crystal & symmetry & system & functional & remark & result \\
\hline
CdSe & F-43m & (100) surface, 18.4 Å slab, with a stepped cut in a cell of 6.13 × 6.13 Å, for the Cd atom 1.71 Å below the outermost atom & r2SCAN meta-GGA & may depend on the slab's thickness & Bader charge 0.76 e; shortest Cd-Se distance 2.665 Å \\
HfO2 & Pca21 & F–F complex (F_O–F_O), charge -1, spin 1/2, on the O site with 3 Hf at a mean 2.10 Å and the O site with 4 Hf at a mean 2.18 Å, about C1 symmetry, nucleus: Hf with 6 O at 2.13 to 2.23 Å and 1 F at 2.30 Å, 3.31 Å from the atom with the most spin & r2SCAN on HSE06 geometries & this charge is never the stable one; the electron may be partly the host's own & net spin on the atom (in its Voronoi cell) 0.061 electrons \\
sapphire (Al2O3) & - & Ga–vacancy complex (Ga_Al–V_Al), charge 0, spin 3/2, about C1 symmetry, nucleus: Al with 6 O at 1.82 to 1.98 Å, 4.69 Å from the atom with the most spin, mean of 2 alike & PBEsol on HSE06 geometries & a state with opposed spins is lower; the ground state is unsure; the isotropic part lacks core polarization & isotropic ²⁷Al hyperfine coupling a -6.25 MHz; axial ²⁷Al hyperfine coupling b (A∥ = a + 2b) 0.34 MHz \\
AlN(10-10), with one NH2 on each top Al and one H on each top N & - & reaction N-H* + AlBr3 → N-AlBr2* + HBr (first ligand exchange), 0.93 nm² cell & HSE06-D3(BJ)//r2SCAN+rVV10 & r2SCAN+rVV10 missed its lab check on barriers & activation barrier (largest rise from a minimum to a saddle) 0.62 eV; reverse barrier (largest rise from a minimum to a saddle) 0.69 eV \\
Si(100)-(2×1), with one OH and one H on each dimer, and every OH on the same side of the row, after 3.4 exchanges per nm² of OH for Cl & - & one impact of a neutral 25 eV Ar atom, incident at 0° to the surface normal, trajectory 1.39 Å from Cl (height 1.9 Å above the top) and 1.74 Å from Si (depth 0.1 Å below the top), 0 K slab, snapshot at peak projectile force & RPBE on r2SCAN geometries & not checked against measurements; one trajectory, not a mean & potential energy (relative to the slab at rest and the projectile far away) 6.48 eV \\
AlSb & F-43m & Sb PKA, primary knock-on atom with 4 bonds to Al, initial kinetic energy 24.8 eV, directed along [-0.08 -1 -0.75], 33° from head-on with a bonded neighbor, aimed 0.7 Å wide of the Sb atom 4.3 Å ahead, one 144-atom simulation at 0 K & r2SCAN meta-GGA & not checked against measurements & potential energy over the perfect crystal's (at the trajectory's highest frame) 19.42 eV \\
(101)-oriented α-cristobalite SiO2 with 4.9 single surface silanol groups per square nanometer & - & etch step (*O)SiF2(CH3) + HF(g) → *OH + SiF3(CH3)(g) (HF breaking the last Si-O back bond), simulation cell of 1.63 nm² & transition-state theory on rev-vdW-DF2//r2SCAN+rVV10 & r2SCAN+rVV10 missed its lab check on barriers & log10 of the rate of crossing the barrier in s⁻¹ (from the gas at 1 Torr, per free site, 25 °C) -7.9; log10 of the rate of crossing the barrier in s⁻¹ (from the gas at 1 Torr, per free site, 250 °C) -3.6; log10 of the rate of crossing the barrier in s⁻¹ (from the gas at 1 Torr, per free site, 600 °C) -1.3; log10 of the rate constant of crossing the barrier in s⁻¹ (from the adsorbed state, 25 °C) -6.3; log10 of the rate constant of crossing the barrier in s⁻¹ (from the adsorbed state, 250 °C) 1.5; log10 of the rate constant of crossing the barrier in s⁻¹ (from the adsorbed state, 600 °C) 5.6 \\
third transition state in the aqueous cleavage of the Ge-N bond of GeF3-NH2 (a cluster model of the oxidised surface of a nitride of Ge) by H2O2 (keeping its O-O bond) & - & 3 further explicit waters, etchant at 1 mol/L, associative path; at this point: H transfer & B3LYP-D4/C-PCM & - & Ge-N distance (bond to the leaving group) 1.869 Å; magnitude of the imaginary frequency 482 cm-1 \\
amorphous-phase Zr2Al2O7 & - & reaction Al-O + H2 → Al-H + H-O of one molecule with one Al-O bond, local geometry of one site picked for a low-energy final state: 1.81 Å bond from the attacked Al (5 O ligands) to the leaving O (bound to 2 Al and 1 Zr, angles to the bond 104° and 136°) & transition-state theory on r2SCAN+rVV10 & not checked against measurements; a learned potential made the glass; the search is unsure in glasses with a metal; the attacked bond doesn't fully break; no tunnelling or back reaction & log10 of the rate constant in s⁻¹ (once the molecule is beside the bond, 400 °C) 7.2; log10 of the rate per bond in s⁻¹ (in equilibrium with the gas at 1 bar, 400 °C) -7.6; log10 of the rate constant in s⁻¹ (once the molecule is beside the bond, 900 °C) 9.6; log10 of the rate per bond in s⁻¹ (in equilibrium with the gas at 1 bar, 900 °C) -1.7 \\
Rh(Me-amd)(CO)2 adsorbed on Rh(111) precovered with 5.1 C2H5 per nm² & - & 1.57 nm² cell, Me-amd: N,N'-dimethylacetamidinate & rev-vdW-DF2 & a ligand is bound by another atom than usual & shortest bond from adsorbate Rh to surface Rh 2.71 Å; shortest bond from adsorbate C to surface Rh 1.92 Å; longest Rh-N bond length within the adsorbate 2.07 Å; longest C-N bond length within the adsorbate 1.45 Å; longest Rh-C bond length within the adsorbate 2.47 Å; C-C bond length within the adsorbate 1.50 Å \\
Cu & Fm-3m & gold as a solute on the (100) face, stepped (9 -1 1) surface without reconstruction, 11.4 Å terraces, steps parallel to [011], one step-edge Cu replaced by Au every 7.6 Å along the step & DFT (PBEsol) & - & height above the unrelaxed step edge 0.12 Å; offset from the unrelaxed step edge towards the lower terrace -0.03 Å; shortest Au-Cu distance 2.57 Å \\
shorted metal-ferroelectric-metal structure of Pca2_1 ZrO2(001) with Nb(110) as top and bottom electrodes & - & single-domain ferroelectric 8 cation planes thick, misfit taken up by straining bcc Nb, abrupt interfaces, taking P = 0 for cubic fluorite & PBEsol with a finer k-mesh on r2SCAN+rVV10 geometries & the same calculation in r2SCAN+rVV10 missed its lab check; includes any change in the interface's bonding & change in the electron barrier on polarization switching (pointing away from the electrode minus toward it) 0.17 eV \\
Al2O3/4H-SiC(0001) interface with one nearby Si atom replaced by C & - & interface 1: Al2O3 on the (0001) Si-polar face of 4H-SiC, site 5.9 Å into the 4H-SiC, 4 C neighbours & r2SCAN meta-GGA & one site in one model; shallow levels aren't counted & stable charge across the gap of 4H-SiC 0.00 e \\
O-site N with added H close to the a-Al2O3/a-InGaZnO4 interface & - & distance from interface 1 into the amorphous InGaZnO4: 0.2 Å & HSE06 hybrid DFT & one site in one model; a metastable level; the glass itself may hold the carrier; the passivant doesn't stay bonded at the defect; includes a wider rearrangement of the stack; this method missed its lab check & transition level above valence band of amorphous InGaZnO4 (+3/+2) 2.10 eV; transition level above valence band of amorphous InGaZnO4 (+2/+1) 2.10 eV \\
Ru(C6H6)(tmm) adsorbed on Ru(0001) precovered with 10.1 H per nm² & - & 1.59 nm² cell, tmm: trimethylenemethane & optB88-vdW//rev-vdW-DF2 & the same calculation in rev-vdW-DF2 missed its lab check on clean surfaces; the search may have missed a lower arrangement of the layer & adsorption energy (negative if bound) -1.39 eV; change in adsorption energy from the clean surface (positive if weaker) 0.25 eV \\
MoO2F2* → MoO2F* + F* on Mo(110) already carrying 10.7 × 10¹⁴ Si adatoms/cm² & - & in-plane cell area 1.12 nm² & RPBE//rev-vdW-DF2 & the surface itself rearranges; an adsorbed state may be short-lived; no saddle, as the path falls straight to the products; the top lies below the separated reactants or products & energy of the proposed path's top above the adsorbed reactant -0.05 eV \\